{"compound": "zirconium orthosilicate (ZrSiO4)", "space_group": "I41/amd", "system": "silicon-site nickel, at the chemical-potential limit giving the lowest formation energy, Δμ(Ni) = -1.31 eV, Δμ(Si) = -7.11 eV (elemental references)", "method": "r2SCAN with HSE06 band edges", "remark": "an unsure finite-size correction; not checked against measurements", "energy of formation for net charge -4 with the electron chemical potential at the VBM [eV]": 21.33}
{"compound": "Al3GaP4", "space_group": "P-43m", "system": "aluminum-site sodium, ordered alloy, at the chemical-potential limit that minimizes the defect formation energy, μ_Na = -0.71 eV and μ_Al = -1.18 eV referenced to the elements", "method": "r2SCAN with HSE06 band edges", "remark": "not checked against measurements", "energy of formation for net charge +3 with the electron chemical potential at the VBM [eV]": 3.40, "energy of formation for net charge +1 with the electron chemical potential at the VBM [eV]": 2.98, "energy of formation for net charge 0 with the electron chemical potential at the VBM [eV]": 3.45, "energy of formation for net charge -1 with the electron chemical potential at the VBM [eV]": 4.06, "energy of formation for net charge -2 with the electron chemical potential at the VBM [eV]": 5.30, "E_form (E_F at midgap) [eV]": 2.91}